{"formula": "clean ruthenium (0001) surface", "case": "reaction Ti(NMe2)4 → C8H23N4Ti* + H* (by C-H scission; Ti(NMe2)4 = tetrakis(dimethylamido)titanium) at a full inhibitor layer of butanethiol (bound by BuSH → C4H9S* + ½ H2; 5.7 per nm²), less one molecule per cell,, 1.57 nm² cell", "xc": "r2SCAN+rVV10", "remark": "an unconfirmed saddle", "Bader charge of the reacting Ru atom at the transition state [e]": 0.01, "Bader charge of the reacting C atom at the transition state [e]": 0.54, "Bader charge of the reacting H atom at the transition state [e]": -0.18}